Simulation summary

tetragonal AlMg2NaS4 [#121], +1.2% biaxial strain in the (100) plane / DFT (r2SCAN) / lowest ω_opt(Γ) (< 0 if imaginary) 115.4 1/cm / orientationally averaged electronic relative permittivity εr,∞ 3.724 / zero-frequency electronic refractive index (directional average) 1.930
ScAl4As5 [I-4] / MACE-MPA-0 (machine-learned potential) / lowest ω_opt(Γ) (< 0 if imaginary) 81.78 1/cm
LaCu2AsP [I4mm] / DFT (PBEsol) / lowest ω_opt(Γ) (< 0 if imaginary) 83.75 1/cm / phonon-induced electrical resistivity parallel to the basal plane at 300 K 39.42 μΩ cm / c-axis resistivity due to electron-phonon scattering at 300 K 17.75 μΩ cm / electron-phonon coupling constant λ 0.449 / electronic mean free path ℓ at 300 K 6.310 nm
trigonal Zr4S2Se5Te [#156], on the lattice of Sn4S2Se5Te / rVV10 / lowest ω_opt(Γ) (< 0 if imaginary) 16.75 1/cm
orthorhombic ZnRu2La2 [#71] / MACE-MPA-0 (machine-learned potential) / lowest ω_opt(Γ) (< 0 if imaginary) 24.76 1/cm
monoclinic Ge2S3Se [#6], -2% biaxial strain in the (100) plane / r2SCAN+rVV10 / lowest ω_opt(Γ) (< 0 if imaginary) 104.2 1/cm
Ag2RhCu [P4mm] / DFT (PBEsol) / lowest ω_opt(Γ) (< 0 if imaginary) 95.19 1/cm
rhombohedral In3NO3 [#166] / DFT (PBEsol) / lowest ω_opt(Γ) (< 0 if imaginary) 69.52 1/cm / Tr(κL)/3 at 300 K 18.08 W m⁻¹ K⁻¹ / lattice thermal conductivity perpendicular to the c axis at 300 K 17.34 W m⁻¹ K⁻¹ / κL along the c axis at 300 K 19.56 W m⁻¹ K⁻¹ / mean κ_lat of the monoisotopic crystal at T = 300 K 18.10 W m⁻¹ K⁻¹
2H-TaS2 [P63/mmc], +3% uniaxial strain along [1-100] / HSE06+D3(BJ) / lowest ω_opt(Γ) (< 0 if imaginary) 33.82 1/cm
Bi2In2S5O [P1], -1.5% biaxial strain in the (010) plane / DFT (r2SCAN) / lowest ω_opt(Γ) (< 0 if imaginary) 41.87 1/cm / orientationally averaged electronic relative permittivity εr,∞ 8.932 / zero-frequency electronic refractive index (directional average) 2.989
monoclinic CaOCl [#12] / PET-MAD-S 1.6 (machine-learned potential) / lowest ω_opt(Γ) (< 0 if imaginary) 81.37 1/cm / Tr(κL)/3 at 300 K 3.366 W m⁻¹ K⁻¹ / mean κ_lat of the monoisotopic crystal at T = 300 K 3.393 W m⁻¹ K⁻¹
tetragonal Cu2SrO2 [#141], +0.8% uniaxial strain along [110] / DFT (r2SCAN) / lowest ω_opt(Γ) (< 0 if imaginary) 56.70 1/cm / orientationally averaged electronic relative permittivity εr,∞ 5.552 / zero-frequency electronic refractive index (directional average) 2.356
rhombohedral Ga2In2N3Sb [#160] / PET-OMat-S (machine-learned potential) / lowest ω_opt(Γ) (< 0 if imaginary) 48.07 1/cm
hexagonal GaSc3C [#194] / DFT (PBEsol) / lowest ω_opt(Γ) (< 0 if imaginary) 82.05 1/cm
tetragonal GaPt2Ti3 [#123] / optB88-vdW / lowest ω_opt(Γ) (< 0 if imaginary) 60.31 1/cm
L21 AlFeCo2, +1.5% uniaxial strain along [111] / DFT (r2SCAN) / lowest ω_opt(Γ) (< 0 if imaginary) 240.7 1/cm
SrMgAg2Zn2 [P-3m1] / hybrid DFT (HSE06) / lowest ω_opt(Γ) (< 0 if imaginary) 61.54 1/cm
orthorhombic AlTi2HfC4 [#47] / PET-OMAD-S (machine-learned potential) / lowest ω_opt(Γ) (< 0 if imaginary) 114.0 1/cm
rhombohedral Al3PdHf2 [#166] / hybrid DFT (HSE06) / lowest ω_opt(Γ) (< 0 if imaginary) 111.2 1/cm
ZnGeO3 [Amm2], +0.8% uniaxial strain along [010] / DFT (r2SCAN) / lowest ω_opt(Γ) (< 0 if imaginary) 62.20 1/cm / orientationally averaged electronic relative permittivity εr,∞ 3.114 / zero-frequency electronic refractive index (directional average) 1.765
orthorhombic TiZr2SiO8 [#44] / MACE-MPA-0 (machine-learned potential) / lowest ω_opt(Γ) (< 0 if imaginary) -103.8 1/cm
tetragonal Al2SiS [#122], -1% uniaxial strain along [100] / DFT (PBEsol) / lowest ω_opt(Γ) (< 0 if imaginary) 107.6 1/cm / Tr(κL)/3 at 300 K 20.89 W m⁻¹ K⁻¹ / lattice thermal conductivity perpendicular to the c axis at 300 K 21.44 W m⁻¹ K⁻¹ / κL along the c axis at 300 K 19.79 W m⁻¹ K⁻¹ / mean κ_lat of the monoisotopic crystal at T = 300 K 21.02 W m⁻¹ K⁻¹
orthorhombic GaPdYLa [#38] / MACE-MPA-0 (machine-learned potential) (remark: doubtful: it relaxed to a cell whose proportions differ from the given one's by over 8%) / lowest ω_opt(Γ) (< 0 if imaginary) 73.41 1/cm
rhombohedral Cd4MgTe5 [#160] / DFT (PBEsol) / lowest ω_opt(Γ) (< 0 if imaginary) 20.41 1/cm